r2SCAN meta-GGA gives the (100) facet of MgVGe [P4/nmm] (5.7 Å thin film) (remark: doubtful) an average DOS within approximately ±0.2 eV of the Fermi level of 0.593 states/eV per atom, a spin polarization near the Fermi level of 19.30 % and a largest atomic spin magnetic moment of 1.565 μB.